Simulation summary

Q: What does r²SCAN+rVV10 give for Cd3ZnO4 in Pmn21?
A: The bulk modulus is 120 GPa.